{"compound": "zircon-type HfSiO4", "system": "substitutional Cu impurity at the Hf site", "method": "r²SCAN", "remark": "the spin is unsure", "Cu local moment for q = -1 (PAW sphere) [μ_B]": 0.98, "Cu local moment for q = -2 (PAW sphere) [μ_B]": 0.77}